Calculated properties

At the r2SCAN+rVV10 level, antiperovskite Ca3SbN shows a ρ of 3.78 g cm⁻³, an energy relative to competing phases of -136 meV atom⁻¹ and a cohesive energy of 4.18 eV/atom. According to r2SCAN meta-GGA, CuMg2AlSe4 (I-42m, No. 121) has a ρ of 3.97 g cm⁻³, an energy relative to competing phases of 18 meV atom⁻¹ and a cohesive energy of 3.73 eV/atom. At the r2SCAN+rVV10 level, LiI (P63/mmc) shows a ρ of 4.21 g cm⁻³, an energy relative to competing phases of -936 meV atom⁻¹ and a cohesive energy of 2.90 eV/atom. As measured, LiI (Fm-3m) has a cohesive energy of 529 kJ/mol (heats of formation). As measured, LiI (NaCl structure, Fm-3m) has a density of 4.061 g/cm³ (298 K, X-ray density, X-ray diffraction). According to r2SCAN meta-GGA, La3RuIn (Ama2, No. 40) (no spin) has a ρ of 6.59 g cm⁻³, a cohesive energy of 4.52 eV/atom and a density of states at the Fermi energy of 0.726 per eV per atom. According to DFT (PBEsol), Ti3OsB4 (Amm2, No. 38) has a ρ of 7.88 g cm⁻³, an energy relative to competing phases of 200 meV atom⁻¹ and a density of states at the Fermi energy of 0.39 per eV per atom. According to r2SCAN meta-GGA, Ga7BN8 (Cm, No. 8) has a ρ of 5.98 g cm⁻³, an energy relative to competing phases of 136 meV atom⁻¹ and a cohesive energy of 4.63 eV/atom. At the r2SCAN+D4 level, Ta2AsS10 (P2_12_12, No. 18) shows a ρ of 3.73 g cm⁻³ and an energy relative to competing phases of 67 meV atom⁻¹. At the r2SCAN meta-GGA level, Li3YMg4 (P4/mmm) shows a ρ of 1.94 g cm⁻³, an energy relative to competing phases of 12 meV atom⁻¹, a cohesive energy of 2.02 eV/atom and a density of states at the Fermi energy of 0.49 per eV per atom. At the r2SCAN+rVV10 level, Nd3UO6Cl3 (P6_3/m, No. 176) shows a ρ of 6.91 g cm⁻³ and an energy relative to competing phases of -26 meV atom⁻¹. At the r2SCAN meta-GGA level, LiVF4 (P2_1/c, No. 14) shows a ρ of 3.42 g cm⁻³, an energy relative to competing phases of -8 meV atom⁻¹ and a cohesive energy of 4.88 eV/atom. According to r2SCAN+rVV10, Pd5InSe (P4/mmm, No. 123) has a ρ of 10.56 g cm⁻³, an energy relative to competing phases of 2 meV atom⁻¹, a cohesive energy of 4.35 eV/atom and a density of states at the Fermi energy of 0.45 per eV per atom. According to r2SCAN meta-GGA, smithite (AgAsS2) (C2/c, No. 15) has a ρ of 4.78 g cm⁻³, an energy relative to competing phases of 11 meV atom⁻¹ and a cohesive energy of 3.08 eV/atom. As measured, it has a density of 4.88 g/cm³ (smithite, directly measured on mineral). At the r2SCAN+rVV10 level, Li2ZnSnS4 (Pc) shows a ρ of 3.21 g cm⁻³, an energy relative to competing phases of -5 meV atom⁻¹ and a cohesive energy of 3.64 eV/atom. In experiments on Li2ZnSnS4 (phase not stated), the density is 3.173 g/cm³ (calculated from X-ray cell). According to r2SCAN+rVV10, Ag4TeSe5 (Pm, No. 6) has a ρ of 6.86 g cm⁻³, an energy relative to competing phases of 55 meV atom⁻¹, a cohesive energy of 2.90 eV/atom and a density of states at the Fermi energy of 0.15 per eV per atom. According to r2SCAN meta-GGA, TiNb3B8 (P6/mmm, No. 191) has a ρ of 6.32 g cm⁻³, an energy relative to competing phases of 2 meV atom⁻¹, a cohesive energy of 6.98 eV/atom and a density of states at the Fermi energy of 0.27 per eV per atom. According to r2SCAN meta-GGA, Ga3AlP4 (I-42m) has a ρ of 3.68 g cm⁻³, an energy relative to competing phases of 3 meV atom⁻¹ and a cohesive energy of 3.79 eV/atom. According to r2SCAN meta-GGA, Zr3ZnO (Cmcm, No. 63) has a ρ of 6.96 g cm⁻³, an energy relative to competing phases of -13 meV atom⁻¹, a cohesive energy of 5.60 eV/atom and a density of states at the Fermi energy of 0.63 per eV per atom. According to r2SCAN+rVV10, K4ZnBi2 (R-3m) has a ρ of 3.48 g cm⁻³, an energy relative to competing phases of 12 meV atom⁻¹ and a cohesive energy of 1.95 eV/atom. At the r2SCAN meta-GGA level, CuZnGaSe3 (Cm, No. 8) shows a ρ of 5.44 g cm⁻³, an energy relative to competing phases of 15 meV atom⁻¹ and a cohesive energy of 3.28 eV/atom. According to r2SCAN+U+rVV10, Ba2CuScO4 (P4/mmm, No. 123) has a ρ of 5.53 g cm⁻³ and an energy relative to competing phases of -38 meV atom⁻¹. At the r2SCAN meta-GGA level, ruthenarsenite (ruthenium monoarsenide) shows a ρ of 9.60 g cm⁻³, an energy relative to competing phases of 32 meV atom⁻¹, a cohesive energy of 4.89 eV/atom and a density of states at the Fermi energy of 0.17 per eV per atom. According to r2SCAN+rVV10, Na2Sr3P4 (P2_1/c, No. 14) has a ρ of 3.25 g cm⁻³, an energy relative to competing phases of -13 meV atom⁻¹ and a cohesive energy of 3.50 eV/atom. At the r2SCAN meta-GGA level, Y4As3 (R-3m) shows a ρ of 5.14 g cm⁻³, an energy relative to competing phases of 52 meV atom⁻¹, a cohesive energy of 5.09 eV/atom and a density of states at the Fermi energy of 0.39 per eV per atom. At the r2SCAN+D4 level, P8Te3 (R-3m, No. 166) shows a ρ of 4.58 g cm⁻³, an energy relative to competing phases of 218 meV atom⁻¹ and a density of states at the Fermi energy of 0.34 per eV per atom. According to r2SCAN+rVV10, SnGe3Te4 (R3m) has a ρ of 6.10 g cm⁻³, an energy relative to competing phases of 38 meV atom⁻¹ and a cohesive energy of 3.29 eV/atom. According to r2SCAN meta-GGA, Y2Ni4GaSi3 (P-4m2, No. 115) has a ρ of 6.29 g cm⁻³, an energy relative to competing phases of 5 meV atom⁻¹, a cohesive energy of 5.18 eV/atom and a density of states at the Fermi energy of 0.54 per eV per atom. According to optB88-vdW, Sn4TeS3 (Pm, No. 6) has a ρ of 5.22 g cm⁻³ and an energy relative to competing phases of 37 meV atom⁻¹. At the r2SCAN meta-GGA level, CuZr4S8 (P3m1, No. 156) shows a ρ of 4.04 g cm⁻³, an energy relative to competing phases of 26 meV atom⁻¹, a cohesive energy of 5.51 eV/atom and a density of states at the Fermi energy of 0.41 per eV per atom. At the r2SCAN meta-GGA level, Li4Pd3Cu2 (P-1, No. 2) shows a ρ of 6.64 g cm⁻³, an energy relative to competing phases of 19 meV atom⁻¹, a cohesive energy of 3.21 eV/atom and a density of states at the Fermi energy of 0.25 per eV per atom. According to vdW-DF3-opt2, Mg2ZnO3 (P-3m1, No. 164) has a ρ of 4.68 g cm⁻³ and an energy relative to competing phases of 39 meV atom⁻¹. At the r2SCAN meta-GGA level, Dy4ZnS2 (Cmcm, No. 63) shows a ρ of 7.76 g cm⁻³, an energy relative to competing phases of 9 meV atom⁻¹ and a density of states at the Fermi energy of 0.63 per eV per atom. At the r2SCAN+rVV10 level, MgTiIn2 (P4/mmm) shows a ρ of 6.12 g cm⁻³, an energy relative to competing phases of 67 meV atom⁻¹, a cohesive energy of 3.16 eV/atom and a density of states at the Fermi energy of 0.53 per eV per atom.